First-principles data

Calculations on ordered Si0.5Sn0.375Ge0.125 in Pm-3m, No. 221 with PET-OMAD-S (machine-learned potential) (remark: doubtful: the cell and its end members may not have kept one structure) yield an enthalpy of mixing ΔH_mix from the Fm-3m end members SiSn and SiGe of 37.59 meV/atom.